A (101) slab of Sn$_2$V (space group I4/mcm, tetragonal) (film thickness 6.2 Å) was studied in DFT (r2SCAN), where its work function Φ equals 4.37 eV.